First-principles data

transition-state theory on optB88-vdW//r2SCAN+rVV10 gives (1,3-cyclohexadiene)(p-cymene)ruthenium adsorbed on amorphous SiO₂ with 4.1×10¹⁴ OH/cm² (surface cell area 1.45 nm², p = 10 Pa) (remark: not checked against measurements; one patch of a glass that a learned potential made; the slab has a lower form) a log10 of the equilibrium site occupancy (fraction of sites) by the intact molecule at 250 °C, neglecting reactions of -1.2.
transition-state theory on r2SCAN+rVV10 gives bis(ethylcyclopentadienyl)ruthenium adsorbed on a full inhibitor layer of butanoic acid (bound by nPrCOOH + NH2* → C4H7O2* + NH3; 4.3 per nm²) on amorphous Si₃N₄ surface with 4.3 NH₂ nm⁻² and 4.3 NH nm⁻² (surface cell area 1.16 nm², p = 10 Pa) (remark: not checked against measurements; one patch of a glass that a learned potential made; the slab has a lower form; with estimated vibrations) a log10 of the equilibrium site occupancy (fraction of sites) by the intact molecule at 250 °C, neglecting reactions of -7.1.